Simulation summary

| Formula | Case | Theory | Remark | Result |
|---|---|---|---|---|
| Er-doped monoclinic HfO2 (P21/c) with Er on 6.25% of cation sites and charge-compensating vacancies on 1.56% of O sites | fully relaxed Hf30Er2O63 supercell, one special quasi-random structure | r2SCAN+rVV10 | - | mean Bader charge of Er 2.21 e; mean Bader charge of Hf 2.72 e; mean Bader charge of O -1.36 e |
| Er-doped monoclinic ZrO2 (P21/c) with Er on 6.25% of cation sites and charge-compensating vacancies on 1.56% of O sites | -2% biaxial strain relative to the polar phase's (001) plane, lowest-energy orientation for this phase, one Zr30Er2O63 SQS cell | r2SCAN+rVV10 | - | mean Bader charge of Er 2.20 e; mean Bader charge of Zr 2.67 e; mean Bader charge of O -1.34 e |
| Er-doped monoclinic Hf0.5Zr0.5O2 (P21/c) with Er on 6.25% of cation sites and charge-compensating vacancies on 1.56% of O sites | -2% biaxial strain relative to the polar phase's (001) plane, lowest-energy orientation for this phase, one Hf15Zr15Er2O63 SQS cell | r2SCAN+rVV10 | - | mean Bader charge of Er 2.20 e; mean Bader charge of Hf 2.71 e; mean Bader charge of Zr 2.67 e; mean Bader charge of O -1.35 e |
| Pca2₁ HfO2 with 18.8% Er on cation sites, compensated by vacancies on 4.69% of O sites | fully relaxed Hf26Er6O61 supercell, one special quasi-random structure | r2SCAN+rVV10 | the polar phase is strongly distorted | mean Bader charge of Er 2.22 e; mean Bader charge of Hf 2.72 e; mean Bader charge of O -1.38 e |
| Pca2₁ Hf0.5Zr0.5O2 with 6.25% Er on cation sites, compensated by vacancies on 1.56% of O sites | fully relaxed Hf15Zr15Er2O63 supercell, one special quasi-random structure | r2SCAN+rVV10 | - | mean Bader charge of Er 2.20 e; mean Bader charge of Hf 2.73 e; mean Bader charge of Zr 2.69 e; mean Bader charge of O -1.36 e |
| antipolar o-ZrO2 (Pbca) with 18.8% Er cation substitution compensated by 4.69% vacancies on the O sublattice | fully relaxed Zr26Er6O61 supercell, one special quasi-random structure | r2SCAN+rVV10 | the antipolar phase is strongly distorted; a more distorted form of the stress-free antipolar phase is lower | mean Bader charge of Er 2.21 e; mean Bader charge of Zr 2.68 e; mean Bader charge of O -1.36 e |
| P42/nmc-phase ZrO2 whose cation sites are 6.25% Er and whose O sites are 1.56% vacant, the vacancies compensating the dopant | fully relaxed Zr30Er2O63 supercell, one special quasi-random structure | r2SCAN+rVV10 | - | mean Bader charge of Er 2.23 e; mean Bader charge of Zr 2.69 e; mean Bader charge of O -1.35 e |
| Pca2₁ Hf0.5Zr0.5O2 with 18.8% Er on cation sites, compensated by vacancies on 4.69% of O sites | fully relaxed Hf13Zr13Er6O61 supercell, one special quasi-random structure | r2SCAN+rVV10 | the polar phase is strongly distorted; a more distorted form of the stress-free polar phase is lower | mean Bader charge of Er 2.21 e; mean Bader charge of Hf 2.71 e; mean Bader charge of Zr 2.68 e; mean Bader charge of O -1.37 e |